DFT results

formula	symmetry	method	result
TmTe (thulium telluride)	I41md	r²SCAN	ρ 8.78 g/cm3; decomposition energy ΔEd (compound minus competing phases) 16 meV per atom; N(EF) 0.34 per eV per atom
intermetallic SrTa3Au	Pmma	r²SCAN	ρ 11.96 g/cm3; decomposition energy ΔEd (compound minus competing phases) 56 meV per atom; cohesive energy (E_coh) 6.10 eV per atom; N(EF) 0.97 per eV per atom
Sn2GeO4	P-1	r2SCAN+rVV10	ρ 5.55 g/cm3; decomposition energy ΔEd (compound minus competing phases) 70 meV per atom; cohesive energy (E_coh) 4.80 eV per atom
LiCaNdF6 (lithium calcium neodymium fluoride)	P3	r²SCAN	ρ 4.69 g/cm3; decomposition energy ΔEd (compound minus competing phases) 33 meV per atom